Compound  Space group  Case  Functional  Remark  Relative energy E_rel (reference: C2/c ordering) [meV per atom]
Ta3WC4  P-1  C2/m order with 42% unlike pairs  GGA-PBE  doubtful: it includes the strain energy of another functional's geometry  0.404
lithium titanium oxide Li2TiO3  #12  C2/m configuration, 50% heteroatomic pairs  rigid-ion Morse (force field)  -  0.251